When Cs2Ba2Cu3F12 (C2/m) is calculated with DFT-PBE, the E_f is -2.54 eV per atom.
We ran HSEsol on ordered Na0.25Li0.75Cl (I-42m) and found that its E_f is -1.94 eV per atom.
When FeSb2 (Pnnm) is calculated with DFT-PBE, the E_f is -0.02 eV per atom. In experiments on it, the formation enthalpy is -15.1 kJ/mol (298 K).
We ran r2SCAN+rVV10 on HfBe4C3 (P-3m1) and found that its E_f is -0.16 eV per atom.
When NiPtO3 (R-3) is calculated with DFT (r2SCAN), the E_f is -0.84 eV per atom.
We ran r2SCAN+rVV10 on BaSbBr (Pnma) and found that its E_f is -1.76 eV per atom.
When CdCrO4 (I4_1/amd) is calculated with DFT-PBE, the E_f is -1.55 eV per atom.
When PdSe6I2 (P-1) is calculated with rev-vdW-DF2, the E_f is -0.07 eV per atom.
We ran r2SCAN+U on Fe6O(PO4)4(OH)2·H2O (C2) and found that its E_f is -1.96 eV per atom.
When Cs2CeAt6 (P6_3mc) is calculated with r2SCAN+rVV10, the E_f is -1.34 eV per atom.
When Rh4Pt4In2P (P4/mmm) is calculated with DFT (r2SCAN), the E_f is -0.45 eV per atom.
When Ac2V2O3Te2 (I4/mmm) is calculated with DFT (r2SCAN), the E_f is -2.41 eV per atom.